Calculated properties

formula & space group & case & functional & result \\
\hline
orthorhombic molybdenum(VI) fluoride & - & - & r2SCAN+rVV10 & Bader partial charge averaged over Mo sites 3.25 e; Bader partial charge averaged over F sites -0.54 e \\
O9 Ra3 Ta2 Ti1 & P-1 & - & r2SCAN+U & net spin moment 0.00 μB per atom \\
K1 Na4 O5 Sb1 & C2/m & Mössbauer signal from 121Sb nuclei & r2SCAN & δ(Sb) relative to InSb 6.73 mm/s; signed quadrupole coupling constant (QCC) of Sb -11.37 mm/s; principal component of the electric field gradient at the antimony site 25.9 ×10²¹ V/m²; antimony electric field gradient (EFG) asymmetry parameter 0.08 \\
Cs2 P3 & Fddd & - & r2SCAN+rVV10 & formation energy -0.62 eV per atom \\
Al2 Ga1 Sc1 & P4/mmm & - & r2SCAN & 11 component of the elastic stiffness tensor in Voigt notation 196 GPa; 12 component of the elastic stiffness tensor in Voigt notation 48.0 GPa; 13 component of the elastic stiffness tensor in Voigt notation 38.4 GPa; 33 component of the elastic stiffness tensor in Voigt notation 186 GPa; 44 component of the elastic stiffness tensor in Voigt notation 71.9 GPa; 66 component of the elastic stiffness tensor in Voigt notation 70.8 GPa \\
Cl8 Pa1 Pb2 & C2/m & - & r2SCAN+rVV10 & m*_DOS (electrons) 9.7 m₀; N_c at room temperature 7.6e+20 cm⁻³; energy distance to the next-lowest conduction band with the same spin orientation 0.10 eV; energy offset to the CBM of the other spin channel 0.20 eV; effective hole mass for density of states calculations 18 m₀; valence band effective density of states N_v at room temperature 2e+21 cm⁻³ \\
Y4GaTe2Se & P2/m & - & r2SCAN+rVV10 & L* value 62; CIELAB a* 2; b* (CIELAB color) 3; chroma C* 3 \\
potassium lutetium double phosphate (K3Lu(PO4)2) & P-3 & - & r2SCAN & theoretical direct gap E_g^dir 5.82 eV \\
CaCoCl4 & Cmcm & - & r2SCAN+U+rVV10 & absolute value of eQV_zz/h at the cobalt nucleus 40.5 MHz; highest-frequency Co NQR line 8.58 MHz \\
Cu2 S1 Se2 Zr1 & C2/m & - & r2SCAN + spin-orbit coupling & VB spin splitting 0.00 meV; coefficient α of the SOC-induced valence-band spin splitting 0.00 eV Å; CB spin splitting 0.00 meV; conduction band spin splitting parameter α_c 0.00 eV Å \\
antifluorite Rb2S & Fm-3m & - & r2SCAN+rVV10 & Pugh's ductility index (B/G) 2.49; P-wave velocity V_P 3.12 km s⁻¹; shear sound velocity 1.60 km s⁻¹; average acoustic velocity 1.79 km s⁻¹; θ_D 158 K; minimum lattice thermal conductivity κ_min 0.31 W m⁻¹ K⁻¹ \\
Al2 As3 K3 O12 & Pna21 & - & r2SCAN & E above hull 9 meV/atom; cohesive energy (E_coh) 4.73 eV per atom; D_calc 2.91 g cm⁻³ \\